Simulation summary

Crystal & Symmetry & Case & Method & Remark & Result \\
\hline
Ti$_3$Au$_4$ & I4/mmm & - & DFT-PBEsol & - & a-axis length 3.349 Å; lattice parameter c 20.52 Å; D$_{calc}$ 13.44 g/cm³; ⟨d$_{NN}$⟩ 2.738 Å; average bond length from Au to its 10 closest atoms 2.815 Å \\
Ni$_2$CuAl & I4/mmm & - & MACE-MPA-0 (machine-learned potential) & - & C$_{44}$ 121.7 GPa; isotropic Poisson ratio (VRH) 0.312; longitudinal wave speed c$_L$ in a polycrystal 5.904 km/s; aggregate shear-wave velocity V$_S$ 3.088 km/s; θ$_D$ from elastic constants 453.3 K \\
LaPdGe2 & Cmcm & - & PET-OMat-S (machine-learned potential) & - & Voigt–Reuss–Hill shear modulus 33.50 GPa; VRH-averaged elastic modulus E 88.77 GPa; isotropic Poisson ratio (VRH) 0.325; longitudinal wave speed c$_L$ in a polycrystal 4.136 km/s; aggregate shear-wave velocity V$_S$ 2.107 km/s; θ$_D$ from elastic constants 252.8 K \\
magnesium metasilicate ilmenite & - & substitutional Re on the Mg site, 1 out of 14 & MACE-MPA-0 (machine-learned potential) & - & energy of substitution 7.71 eV \\
SrBeAsH & P4/nmm & - & DFT (LDA) & - & calculated maximum gap around the Fermi energy 1.000 eV; calculated energy gap between occupied and unoccupied states 1.000 eV \\
ordered Sn$_{0.25}$Si$_{0.75}$ & C2/m & substitutional Ga on the Sn site, with 25% gallium & DFT (r2SCAN) & - & length of lattice vector b 3.872 Å; average bond length at the dopant site (4 nearest neighbors) 2.480 Å; ΔV$_{atom}$/V$_{atom}$ -3.409 % \\
Sc2GeTe4 & I-4m2 & - & HSEsol & - & calculated VBM–CBM gap 0.81 eV \\
LaNiO2 & P4/mmm & Pd substituting for Ni, 1 in 8 & PBEsol+DMFT & - & largest long-lived d-shell local moment in the paramagnetic state 0.883 μ_B; maximum short-time (τ = 0) d-shell moment 1.082 μ_B \\
Cu10Sn3 & P63/m & Al substituting for Sn, 1 in 6 & r2SCAN+SOC & doubtful: it includes the strain energy of another functional's geometry & energy of substitution -0.85 eV \\
Ag$_2$SeO$_4$ (silver selenate) & Fddd & substitutional Li on the Ag site, 1 out of 8 & optB88-vdW & - & calculated maximum gap around the Fermi energy 0.635 eV; calculated energy gap between occupied and unoccupied states 0.635 eV \\
Cs$_2$NaVCl$_6$ & Fm$\bar{3}$m & - & DFT (r2SCAN) & - & density of states within about 0.4 eV of the Fermi energy 0.413 states/eV per atom; spin polarization near the Fermi level 100 %; maximum atom-resolved spin moment 1.872 μ_B \\
L10 NiPt & P4/mmm & Si substituting for Pt, 1 in 16 & DFT-PBEsol & - & a-axis length 2.666 Å; lattice parameter c 3.577 Å; average bond length at the dopant site (12 nearest neighbors) 2.568 Å; ΔV$_{atom}$/V$_{atom}$ -1.040 % \\